Computed values

r2SCAN on HSE06 geometries run on zinc-blende GaP, vacancy on the P sublattice paired with interstitial H, charge -1, spin 1/2, about Cs symmetry, nucleus: P with 4 Ga at 2.35 to 2.42 Å, 5.78 Å from the atom with the most spin, mean of 2 alike (remark: the isotropic part lacks core polarization) finished: isotropic ³¹P hyperfine coupling a = 82.3 MHz, axial ³¹P hyperfine coupling b (A∥ = a + 2b) = 9.96 MHz